Computed values

With DFT-PBE, we obtain for YSc2In3N6 in No. 8 (+2.4% equibiaxial strain in (001), other strain components zero) (remark: doubtful) a mh* (harmonic average over directions) of 0.840 m_e.

With DFT-PBEsol, we obtain for ordered In0.8Al0.2P0.4As0.6 in No. 5 a mh* (harmonic average over directions) of 0.085 m_e.

Calculations on ZnCdSb2O7 in No. 74 with DFT-PBEsol yield a mh* (harmonic average over directions) of 2.954 m_e.

Calculations on ordered W0.5Mo0.5O3 in No. 11 (biaxially strained by +1.5% in the (001) plane) with DFT (LDA) yield a mh* (harmonic average over directions) of 1.708 m_e.